Computed values

elpasolite Cs2NaScCl6, (001) biaxial strain, ε = -1% / mBEEF (remark: doubtful: the result may have an error that comes from the set-up or the analysis) / effective mass of electrons: 3.85 mₑ
ordered Sn0.5Ge0.5S0.5Se0.5 (space group Pm), sheared by +1.5% between the [100] and [001] axes / GLLB-SC / effective mass of electrons: 0.31 mₑ
RbKNaSb (space group P-6m2) / r2SCAN / effective mass of electrons: 0.16 mₑ
In2Al4As3P3 (space group P3m1), (0001) biaxial strain, ε = -1.5% / optPBE-vdW / effective mass of electrons: 0.33 mₑ
BaAl2O4 (space group P6322), -2.4% biaxial strain in the (0001) plane / r2SCAN / effective mass of electrons: 0.46 mₑ
CaPbTeO6 (space group P312), in the SrPbTeO6 lattice / PBEsol / effective mass of electrons: 0.39 mₑ
2H-BaNiO3, (11-20) biaxial strain, ε = -2% / r2SCAN / effective mass of electrons: 1.67 mₑ
γ-TeO2 / r2SCAN / effective mass of electrons: 0.68 mₑ
ScInO3 (space group P63/mmc) / LDA (VWN) / effective mass of electrons: 0.29 mₑ
Cu2InGaS4 (space group I-42m) / TASK / effective mass of electrons: 0.20 mₑ
monoclinic GaTe / rev-vdW-DF2 / effective mass of electrons: 0.12 mₑ
Pb2GeCl6 (space group C2/m), in the Pb2GeBr6 lattice / MGGAC / effective mass of electrons: 0.82 mₑ
ordered Mg0.375Cd0.25Zn0.375O (space group Cm), at 3 GPa / PBEsol / effective mass of electrons: 0.21 mₑ
Cs2MgGeS4 (space group I-42m) / PBEsol (remark: doubtful) / effective mass of electrons: 0.38 mₑ
C4Cl3CoO4Pb (space group R3) / HSE06+D3 / effective mass of electrons: 2.66 mₑ
PbTe (space group P63/mmc) / PBEsol / effective mass of electrons: 0.15 mₑ; vs expt.: PbTe (halite, Fm-3m): electron mass 0.21 m_e (density-of-states)